[B3LYP-D4/C-PCM] the fourth transition state in the aqueous cleavage of the Ta-O bond of TaO(OH)2-OTaO(OH)2 (a cluster model of Ta2O5) by HF2⁻, 4 further explicit waters, etchant at 1 mol/L, a path on which the metal first binds the new group; at this point: Ta-O breaks: tantalum–oxygen separation along the bond to the leaving group = 3.217 angstrom, magnitude of the unstable-mode frequency = 45 1/cm